Calculated properties

Crystal  Space group  System  Theory  Remark  Result
CdZnTe2  P3m1  -  MS2  doubtful: it includes the strain energy of another functional's geometry  formation energy from the elements -0.4 eV/atom
copper(II) hexafluorotitanate  P-31c  -  r²SCAN  doubtful: the average over energy may be far from the value at the Fermi level itself, and can even change the other way  density of states within about 0.4 eV of the Fermi energy 0.323 states/eV per atom
BiMoN2  R-3m  -  PBEsol  -  density 10.31 g/cm^3; mean nearest-neighbor separation 2.277 Å; a-axis lattice constant 3.039 Å; lattice parameter c 20.11 Å; ⟨d_NN⟩ (Bi site, 12-fold coordination) 2.928 Å
WMoO6  -  2D sheet, biaxially strained in plane by +1.6%  LDA  -  conduction-band effective mass 0.71 m₀